| formula | space group | case | theory | remark | result |
|---|---|---|---|---|---|
| amorphous-phase Hf₂Si₂O₅N₂ | - | one He atom, at one cell's bottleneck, in a ring of 1 Hf, 5 Si, 4 N and 2 O atoms, centred 1.98 Å from the nearest atom of the undisturbed glass, closest contact He to O 2.17 Å | transition-state theory on r²SCAN+rVV10 | not checked against measurements; a learned potential made the glass; uncertain by an order of magnitude or more; a real film may be far more permeable | log10 of that cell's dilute-gas permeability in mol/(m s Pa) at 25 °C -23.5; log10 of that cell's dilute-gas permeability in mol/(m s Pa) at 200 °C -19.8; log10 of that cell's dilute-gas permeability in mol/(m s Pa) at 400 °C -17.9; log10 of that cell's dilute-gas permeability in mol/(m s Pa) at 900 °C -15.9 |
| SiH3CH3 adsorbed on Si-terminated NiSi2(111) precovered with 5.2 CH2CHCH2 per nm² | - | 1.15 nm² cell | rev-vdW-DF2 | the surface itself rearranges; the layer has a lower arrangement that the search missed; the search may have missed a lower arrangement of the layer | C–H bond distance in the adsorbate 1.10 Å; C–Si bond distance in the adsorbate 1.88 Å; Si–H bond distance in the adsorbate 1.49 Å |
| amorphous In-Zn-O with In:Zn = 2:1 | - | In atom (bonded to 5 O at 2.04 to 2.29 Å), defect-free, melt-quenched sample 8 | r²SCAN with semicore states | such values missed their lab check, which had only other elements; a learned potential made the glass | quadrupole coupling constant C_Q of ¹¹⁵In -331 MHz |
| SiH3(NMe2) adsorbed on bare 4H-SiC(11-20) | - | coverage 0.93 per nm², intact | r²SCAN+rVV10 | at best metastable, as a reacted form is lower in r2SCAN+rVV10 | min. d(N–Si), adsorbate N to surface Si 1.99 Å; largest Δr(Si–N) upon adsorption 0.109 Å; largest Δr(C–N) upon adsorption 0.059 Å; largest Δr(Si–H) upon adsorption 0.026 Å |
| Ge(111), with one H on each top Ge atom | - | band of the symmetric Hf-N stretch of N bonded to two C and Hf (mixed with the rock of CH3 bonded to N; symmetric N-C stretch of CH3 bonded to N; one mode per cell) at the reacting site after the step Ge-H* + Hf(NMe2)4 → Ge-Hf(NMe2)3* + HNMe2, 1.2 nm² cell | DFT (PBEsol) | not checked against measurements; the product may have lower forms | out-of-plane IR intensity per cell 1.5 km/mol |
| Cu | Fm3̄m, #225 | (100) cleavage through a layer of substitutional Zn on Cu sites, Zn coverage 3.92 atoms nm⁻² or 1 per 4 primitive 1×1 cells, no net cell charge, cleavage through a 1.79 Å interlayer gap | RPBE on rescaled r²SCAN geometries | the same calculation in r2SCAN missed its lab check | E_seg per Zn atom (bulk → relaxed cleavage surface, negative values weaken cohesion) -0.23 eV; relative change in relaxed cleavage energy compared with the pristine crystal -5.6 % |
| α-cristobalite SiO₂(101) surface with 4.9 single silanol groups per nm² | - | band of the Si-O stretch of OH bonded to Si (2 modes per cell) at the reacting site after the step Ge-O-H* + Hf(NMe2)4 → Ge-O-Hf(NMe2)3* + HNMe2 (earlier: GeCl4 binds at O-H and loses Cl as HCl, then H2O replaces the grafted group's Cl with OH, releasing HCl (three times)), computational cell 1.6 nm² in area | DFT (PBEsol) | not checked against measurements; the product may have lower forms | out-of-plane IR intensity per cell 13 km/mol |
| Ti(C₆H₆)₂→Si₂Cl₆→H₂ thermal ALD of TiSi₂ on Si/Ti-terminated C54 TiSi₂(131) (a < b < c) | - | doses: 10 Pa for 2 s then 100 Pa for 10 s then 100 Pa for 10 s, with 5 s purges | a mean-field microkinetic model on rev-vdW-DF2 (worse than guessing on published processes) | this model missed its lab check; the model has no sink for the precursor's carbon, so any that stays limits growth; self-limited growth, off the film's composition | net number of Si atoms deposited per unit area per cycle at 400 °C 0.00 atoms/nm²; net number of Ti atoms deposited per unit area per cycle at 400 °C 1.6 atoms/nm² |